HgInAsSe (R3m) by the study of doping limits (r²SCAN, against HSE06's band edges) => p-type doping limit above the valence-band top 0.77 eV
Cu$_6$PbSn (Pmm2) by r²SCAN => formation energy 0.12 eV/atom
In$_7$AlSb$_8$ (F$\bar{4}$3m) by r²SCAN+rVV10 => bulk modulus 47 GPa
gallium(III) antimonide by r²SCAN => density 5.52 g/cm³, energy above competing phases -235 meV/atom, cohesive energy 2.93 eV/atom; vs observed: density 5.62 g/cm³ (zincblende), cohesive energy 587 kJ/mol (heats of formation)
CuCd$_2$AlS$_4$ (Pmn2$_1$) by HSE06+D3 => theoretical band gap 2.51 eV
Gd3ZnO (Pm-3m) by r²SCAN => elongation of the equilibrium shape 1, flatness of the equilibrium shape 1, mean surface energy of the equilibrium shape 1.004 J/m², formation energy of a 5 nm particle -1.139 eV per atom, sphericity of the equilibrium shape 0.97
Cu16Cd8GeSi7Se24S8 (Cm) by r²SCANh => theoretical band gap 1.51 eV
Ga4SiO8 (C2/m), interstitial Ca by the study of a defect (r²SCAN, against HSE06's band edges) => defect's formation energy in mid-gap, under the growth that favours it -0.33 eV, interstitial's formation energy in mid-gap, from its element -4.41 eV
La$_2$Ni$_7$Al$_3$ (P2/m) by r²SCAN+rVV10 => density 7.07 g/cm³, energy above competing phases 37 meV/atom, cohesive energy 4.95 eV/atom, states at Fermi level 0.66 per eV per atom
Ca$_6$Ge$_2$O (P2$_1$/c), C at an interstitial site (C$_\text{i}$) by the study of a defect (r²SCAN, against HSE06's band edges) => defect's formation energy in mid-gap, under the growth that favours it 0.39 eV, interstitial's formation energy in mid-gap, from its element -0.07 eV
Ba$_3$La$_8$AuF$_{32}$ (P1) by PBE0 => density 5.99 g/cm³, energy above competing phases 54 meV/atom
Ti7RuS24 (Cm) by r²SCAN+rVV10 => volume 18.7 Å³/atom
Ti$_3$W$_{13}$(001) slab (Amm2) by r²SCAN => surface energy 3.20 J/m2
Ca$_3$Sc(BO$_3$)$_3$ (R$\bar{3}$) by HSE06 => theoretical band gap 6.34 eV
Cs$_2$Mg$_2$Te$_3$(001) slab (C2/m) by the study of adsorption in HSE06+D4 (starting from r²SCAN+rVV10's structures) => adsorption energy of CO by HSE06+D4 -0.21 eV
FeCo$_4$Ni$_8$(311) slab (C2/m) by r²SCAN => work function 4.96 eV
strontium dioxide(100) slab (I4/mmm) by r²SCAN => adsorption energy of whole CH4 in r2SCAN -0.26 eV
Mo$_3$Si$_4$ (I4/mmm) by PBEsol => density 7.00 g/cm³, energy above competing phases 26 meV/atom, states at Fermi level 0.24 per eV per atom
Mg$_4$Te$_3$Se(114) slab (I$\bar{4}$2m) by r²SCAN+rVV10 => surface energy 0.67 J/m2
Ga$_2$SbP (P$\bar{4}$m2) by r²SCAN+rVV10 => shear modulus 43 GPa, Young's modulus 108 GPa
AgHg$_2$GaSe$_4$ (I$\bar{4}$2m) by r²SCAN => energy of the cheapest swap of two unlike atoms 0.17 eV
SnIrSe (Pbca) by optB86b-vdW => volume 20.2 Å³/atom
tungsten dinitride(311) slab (Fd$\bar{3}$m) by r²SCAN (remark: may be polar) => surface energy 1.45 J/m2
Na$_2$Mg$_2$C$_{12}$O$_{12}$·2H$_2$O (P2$_1$/c) by r²SCAN => elongation of the equilibrium shape 1.4, flatness of the equilibrium shape 1.572, share of the equilibrium shape on its main form of face 36 %, mean surface energy of the equilibrium shape 0.39 J/m², formation energy of a 5 nm particle -1.194 eV per atom, sphericity of the equilibrium shape 0.84